Computed values

formula; symmetry; system; theory; remark; result
vitreous Si4O5N2; -; reaction Si-N + NH3 → Si-NH2 + H-N of one molecule with one Si-N bond, one representative 1.71 Å bond, attacked Si coordinated by 1 O and 3 N, leaving N by 3 Si at 113° and 119° to that bond; rev-vdW-DF2 on r2SCAN+rVV10 geometries; "barely checked against measurements; a learned potential made the glass; other bonds change too; probably about 0.2 eV too low, to judge by coupled cluster on molecules; includes the molecule's move from another atom, where it may react more easily; the attacked bond doesn't fully break"; transition-state energy above the molecule's lowest state beside the bond 2.46 eV
reaction Co(EtCp)2(g) + 2 SiH4(g) → CoSi2(s) + 2 cyclo[C(CHCH3)CHCHCHCH](g) + 5 H2(g); -; -; RPBE//rev-vdW-DF2; this method missed its lab check, putting depositions too far uphill; "reaction energy without zero-point or thermal corrections 0.25 eV; free energy of reaction, ΔG_r, at 200 °C and a partial pressure of 1 bar for each gas -2.53 eV; free energy of reaction, ΔG_r, at 300 °C and a partial pressure of 1 bar for each gas -3.03 eV; free energy of reaction, ΔG_r, at 400 °C and a partial pressure of 1 bar for each gas -3.54 eV"
Cu in place of one Mo atom 2.3 Å below the Mo/Si-terminated tetragonal MoSi2(110) surface; -; -; r2SCAN+rVV10 on rescaled rev-vdW-DF2 geometries; the same calculation in rev-vdW-DF2 missed its lab check on pure metals; "ΔE_sub (Cu from Cu(s), Mo to Mo(s)) 3.33 eV; impurity segregation energy, E(this site) − E(same site type 4.6 Å deep) -0.16 eV"
rutile TiO2 with 1 Al_Ti and 1 Li_i per 8-f.u. cell; -; minimum-energy configuration among those examined, no residual stress, sp. gr. P1, rutile parent-cell axes (a ≤ b); GGA-PBEsol; "the same calculation in r2SCAN+rVV10 missed its lab check; the cell is polar, so this may be a frozen ferroelectric's response; undoped rutile TiO2 comes out much too soft"; "soft phonon frequency for polarization along a 183 cm⁻¹; frequency of the soft mode polarized along b 101 cm⁻¹; frequency of the soft mode polarized along c 115 cm⁻¹; soft-mode fraction of the ionic dielectric constant along a 0.15; soft-mode share of the b-axis lattice permittivity 0.25; soft-mode fraction of the ionic dielectric tensor component ε_ion,cc 0.11"
an adlayer of atomic C on Ru(10-11); -; 0.93 nm² cell; r2SCAN+rVV10//rev-vdW-DF2; -; "ΔE_f per adsorbate at 1.1 nm^-2 vs. CH4(g) and H2(g), mean 0.51 eV; ΔE_f per adsorbate at 4.3 nm^-2 vs. CH4(g) and H2(g), mean 0.79 eV; ΔE_f per adsorbate at 5.4 nm^-2 vs. CH4(g) and H2(g), mean 0.96 eV; ΔE_f per adsorbate at 7.6 nm^-2 vs. CH4(g) and H2(g), mean 1.29 eV"
uncovered (110) face of tungsten; -; "surface W atom (bonded to 10 W, and to 3 O of the adsorbate; 0.1 Å below the adsorbate-free surface's top heavy atom) beside intact adsorbed RuO4, coverage = 0.88/nm2"; r2SCAN+rVV10; "partly dissociated, with a bond stretched by over 18%; at best metastable, as a reacted form is lower"; "shortest W–W bond length 2.65 angstrom; largest bond length d(W–W) 3.12 angstrom; closest W–O contact distance to the adsorbate 2.08 angstrom; longest W–O bond length to the adsorbate 2.15 angstrom"
clean amorphous InGaZnO4 surface; -; "I atom (in H2ISi; bonded to Si) of reacted SiH2I2 (split into H2ISi (on O) and I (on Zn)), coverage = 0.86/nm2"; r2SCAN on r2SCAN+rVV10 geometries; "one small patch, and a learned potential made the glass; other products may be lower"; "Bader atomic charge q(I) in the electronic ground state -0.57 e; I Bader charge (core-hole state, incl. hole charge) 0.12 e; adsorbate Bader electron gain in the core-hole state (overstates charge transfer) 0.16"
a regular Hf-O bond near the interface of monoclinic HfO2(001) on amorphous SiO2; -; 0.3 Å into the monoclinic HfO2 from interface 1, total charge 0, reaction: Hf-O + NH3 → Hf-NH2 + H-O; r2SCAN+rVV10 + transition-state theory with a kT/h prefactor; "one path at one site in one model; not checked against measurements"; "log10 of the ZPE-corrected forward rate constant in s⁻¹ at 125 °C -14.5; log10 of the ZPE-corrected forward rate constant in s⁻¹ at 400 °C -3.0; log10 k_r (s⁻¹, ZPE-corrected, T = 125 °C) 4.1; log10 k_r (s⁻¹, ZPE-corrected, T = 400 °C) 7.9"
zinc-blende gallium phosphide; -; hydrogen in an interstitial position (H_i), defects of charge +1 at 1×10²⁰ cm⁻³, 300 K, single-mode relaxation time approximation, no scattering by free electrons or holes; HSE06 (partly with r2SCAN force constants) + T-matrix and Boltzmann transport; "the same calculation in r2SCAN missed its lab check on dopants that give free carriers; the defect's scattering is probably a little low; rough, as an atom is too loosely held to be harmonic"; "frequency below which phonons carry 50% of the heat 1.7 THz; MFP below which phonons contribute 50% of the lattice thermal conductivity 180 nm"
the reaction C2H4* → CH2CH* + H* on Al/Ni-terminated NiAl(110); -; -; rev-vdW-DF2; not checked against measurements; surface reaction energy ΔE, each adsorbate in its own cell 0.21 eV
α-cristobalite SiO2(101) with single silanols (one OH per surface Si) at 4.9 per nm²; -; reaction O-H* + SiMe3Cl + H2O → O-SiMe3* + HCl + H2O (first ligand exchange), surface cell area 1.63 nm²; ωB97M-V//r2SCAN+rVV10 with a CCSD(T) cluster correction; not checked against measurements; "coadsorption energy of the two molecules prior to reaction (negative when bound) -1.25 eV; reaction energy ΔE, separated reactants → separated products -0.33 eV; reaction energy to the adsorbed product state, referenced to the separated reactants, before desorption -1.10 eV; overall ΔE for desorbing the two volatile by-products 0.77 eV"
amorphous In-Ga-O with In:Ga = 1:1; -; "O atom (bonded to 1 In and 2 Ga; 2.87 Å from the defect) at an O vacancy (charge 0; the missing O was bonded to 1 In and 3 Ga; nearest metals In at 1.5 Å, Ga at 1.6 Å, Ga at 2.7 Å, Ga at 2.7 Å and Ga at 3.1 Å)"; r2SCAN meta-GGA; "not checked against measurements; a learned potential made the glass; includes a lasting rearrangement of the glass; with the core hole its sign may differ"; "initial-state O 1s binding energy relative to the average for oxygen in the defect-free film 0.32 eV; initial-state O 1s core-level binding energy shift relative to the same atom in the defect-free structure 0.01 eV"
B in place of one Sc atom in the top plane of the Sc-terminated ScSi(010) surface; -; axes c < a < b, B relaxes off the site; rev-vdW-DF2; this method missed its lab check on pure metals; energy change on replacing one scandium atom with boron drawn from gaseous BH3 less 3/2 H2, the removed atom going to solid scandium 2.30 eV
unsupported 2-cation-layer (111) slab cleaved from ferroelectric o-Hf0.5Zr0.5O2 (Pca21); -; P along c, Hf and Zr ordered on alternate planes, F substituted for 4 O per 45 Å² on each face, 2 F per O removed; r2SCAN+rVV10; "not checked against measurements; it may have no barrier to the lower form; only metastable"; "cation layer 1 effective coordination number (layers numbered from the +P face) 6.7; cation layer 2 effective coordination number (layers numbered from the +P face) 6.5"
amorphous multicomponent oxide with In, Ga and Zn cations in a mole ratio of 1:2:1; -; "H atom (neighbours Ga at 1.58 Å (which has 3 O); nearest O at 2.45 and 2.64 Å) at an O vacancy holding one H (charge 0; as H on metal; the missing O was bonded to 2 Ga and 1 Zn; nearest metals Ga at 1.6 Å, Zn at 2.1 Å, Ga at 2.3 Å, Ga at 3.1 Å and Zn at 3.1 Å)"; r2SCAN meta-GGA; "a learned potential made the glass; this form is never the stable one in HSE06"; s-like net spin within the atom's PAW radius 0.010 electrons
Au; Fm-3m; H migration by the interstitial mechanism, path: the lowest for long-range travel; r2SCAN meta-GGA; the same calculation in PBEsol missed its lab check; "pressure derivative of the migration barrier, dE_m/dP -0.4 Å3; dE_m/dε for in-plane biaxial strain, (111) plane (ε > 0 in tension) 2 meV/%; smallest signed change in migration barrier per unit tensile strain over all orientations, uniaxial stress along [100] -2 meV/%; largest (most positive) strain coefficient of the migration energy among orientations, under uniaxial tension along [100] 5 meV/%"
SiCl4 adsorbed on InP(100)-(2×2), ending in P dimers with one H each; -; coverage 0.72 × 10¹⁴ cm⁻², molecular state; ωB97M-V//r2SCAN+rVV10; "not checked against measurements; at best metastable, as a reacted form is lower in r2SCAN+rVV10"; adsorption energy, defined as E(adsorbate/surface) − E(surface) − E(free adsorbate) -0.59 eV
gas-phase reaction SeMeCl → SeMe + Cl; -; -; PBE0-D3(BJ); -; "BDE at 298 K 261.4 kJ/mol; ΔS_rxn at 298 K and 1 bar 117 J/(mol K)"
tetragonal (P42/nmc) Hf0.5Zr0.5O2 with Lu on 12.5% of the cation sites and Nb on 12.5% of the cation sites; -; stress-free, one quasi-random Hf12Zr12Lu4Nb4O64 cell; r2SCAN+rVV10; -; "effective coordination number of niobium 4.3; d_mean(Nb), bond length 1.916 angstrom; effective coordination number of oxygen 3.1; d_mean(O), bond length 2.125 angstrom"
bare β-Ga2O3(010); -; reaction Ga(CH3COO)* + CH3COOH(g) → Ga(CH3COO)2* + H* (on O) at a top Ga atom (originally bonded to 3 O), 1.37 nm² cell; HSE06-D3(BJ)//r2SCAN+rVV10; "not checked against measurements; a state may be metastable; the surface is metastable, as it has a lower form"; reaction energy ΔE for taking up the ligand -3.07 eV
Σ9 (221) twin boundary in B20 CoSi; -; -; GGA-PBEsol; not checked against measurements; work of separation per unit area 4.30 J m⁻²
reaction SiBr2Cl* → SiBrCl* + Br* on Si-terminated ZrSi2(021) (axes c < a < b); -; -; r2SCAN+rVV10//rev-vdW-DF2; not checked against measurements; surface reaction energy ΔE, each adsorbate in its own cell -0.87 eV
gas-phase reaction NbF4(NEt2) → NbF4 + NEt2; -; -; PBE0-D3(BJ); not checked against measurements; "BDE at 298 K 290.2 kJ/mol; ΔS_rxn at 298 K and 1 bar 191 J/(mol K)"
electron-impact fragmentation of MoO2Cl2(AsH3) gas into the cation MoO2Cl(AsH3)⁺ and the atomic anion Cl⁻; -; -; B2GP-PLYP-D3(BJ)//ωB97X-D3(BJ); not checked against measurements; E_th (thermochemical, 0 K) 7.37 eV
gaseous Rh(dmae)⁺; -; doublet, cation of: (2-dimethylaminoethoxo)rhodium; ωB97X-D3(BJ); -; zero-point vibrational energy (ZPVE) 4.006 eV
Cu solute atom at the [001] symmetric tilt Σ5 (310) grain boundary in face-centred cubic Al; -; 1 solute atom per 1.01 nm²; RPBE; the same calculation in r2SCAN missed its lab check; ΔE_seg for the most stable segregation site, bulk Al substitutional reference (negative = attractive) -0.35 eV
the aqueous oxidation of the Si-C bond of Si(OH)3-CH2SiH3 (a cluster model of SiC or SiCO) by H2O2; -; 3 further explicit waters, etchant at 1 mol/L, multistep oxidation; r2SCAN-D4/SMD//B3LYP-D4; "this method missed its lab check; the change with temperature is unreliable"; log10(k_Eyring/s⁻¹) per bond at 80 °C with 1 mol/L etchant -5.8
one Sc atom on free-standing monolayer 1H-WS2 with two neighbouring empty S columns; -; -; HSE06+rVV10 on r2SCAN+rVV10 geometries; not checked against measurements; through-plane migration barrier across the sheet from the landing site 3.12 eV
surface reaction chain-C6(ads) → 2 CCC(ads) on the Al-terminated (110) surface of Al3Ti; -; chain-C6: a chain of bare carbon atoms; optB88-vdW//rev-vdW-DF2; "the same calculation in rev-vdW-DF2 missed its lab check; the surface itself rearranges"; activation energy from the adsorbed reactant 0.20 eV
HfO2; Pca21; N on O's site next to interstitial H, in its lowest form at each charge; HSE06 hybrid DFT; "its two charges lie on unlike sites or axes; not checked against measurements"; "thermodynamic transition level ε(0/-2) relative to the valence band maximum at a hydrostatic volumetric strain of -1.5% 4.635 eV; thermodynamic transition level ε(0/-2) relative to the valence band maximum at a hydrostatic volumetric strain of +1.5% 4.558 eV; (0/-2) charge transition level above the VBM at -2% biaxial strain in the (001) plane 4.556 eV; (0/-2) charge transition level above the VBM at +2% biaxial strain in the (001) plane 4.564 eV; (0/-2) charge transition level above the VBM at -1% strain under uniaxial stress along [100] 4.566 eV; (0/-2) charge transition level above the VBM at +1% strain under uniaxial stress along [100] 4.619 eV"
α-AlF3(01-12) at the hexacoordinated surface site; -; ligand transfer F* + Hacac → acac* + HF, which hands acac to a top Al atom (originally bonded to 6 F), surface unit cell of 1.92 nm²; HSE06-D3(BJ)//r2SCAN+rVV10; "not checked against measurements; the product has a lower form"; "overall reaction energy, separated reactants to separated products -0.70 eV; desorption energy (E_des) of the gas-phase product 1.45 eV"
the aqueous cleavage of the Si-O bond of Si(CH3)(OH)2-OSi(OH)3 (a cluster model of a low-k organosilicate) by HF2⁻; -; 3 further explicit waters, etchant at 1 mol/L, associative path; PBE0-D3(BJ)/SMD//B3LYP-D4; "this method missed its lab check; the change with temperature is unreliable"; log10(k_Eyring/s⁻¹) per bond at 80 °C with 1 mol/L etchant 4.0